Calculated properties

At the r2SCAN level, $\mathrm{Sb_{Si}}$ in andalusite (Al$_2$SiO$_5$) (1-in-4 replacement) (remark: doubtful: differences from other cells or methods may come from unequal k-meshes, smearings or other settings) shows a maximum local spin moment of 0.167 μB.
According to r2SCAN, Hf$_4$Ru$_5$Sn (space group P4/mmm) has a density of electronic states g(E) within roughly 0.2 eV on either side of the Fermi level of 0.204 states/eV per atom.
According to HSE06, the (1 0 0) face of InGa$_2$As$_2$Sb (space group I-4m2) (t$_{film}$ = 10.5 Å) has a calculated E$_g$ (direct) of 1.064 eV.
At the PBEsol level, the (11-20) surface of LiCeCu2P2 (space group P-3m1) (5.9 Å film) shows a net magnetization of 0.12 μ_B/atom.